Crystal	Space group	Functional	Result
KHClF	Ima2	r2SCAN shifted to the HSE06 gap	n(0) 1.50; optical dielectric constant 2.24; real part of the complex refractive index at 589 nm 1.51; static electronic birefringence 0.048; birefringence at a wavelength of 589 nm 0.049; Abbe coefficient 59
NbRh5Zn4	P4/mmm	DFT (r2SCAN)	average atomic basin volume of niobium from Bader analysis 12.2 Å³; average atomic basin volume of rhodium from Bader analysis 16.7 Å³; average atomic basin volume of zinc from Bader analysis 10.8 Å³
NiCdBaF6	P-31c	r2SCAN+U	Ni magnetic moment 1.75 μ_B
La2Rh4As3P	P-4m2	DFT (r2SCAN)	mean atomic volume 18.2 Å^3/atom
MnIr2	Pnma	DFT (r2SCAN)	mean atomic volume 13.8 Å^3/atom
PtMgTeO6	P4_2nm	DFT (r2SCAN)	mean atomic volume 10.9 Å^3/atom
FeMn2	Cmcm	DFT (r2SCAN)	magnetic moment 0.82 μB/atom
OsPbTl2O6	R-3	DFT (r2SCAN)	ΔE_hull 55 meV atom⁻¹; cohesive energy E_c 4.22 eV/atom; ρ_calc 9.72 g/cm³; formation enthalpy with spin-orbit coupling -0.942 eV/atom